Q: What does r²SCAN give for MnCoB(1 0 1) (Fmmm)?
A: The electron work function is 4.15 eV.